formula	theory	theoretical direct band gap [eV]
thortveitite-type Ca2As2O7	PBEsol	3.642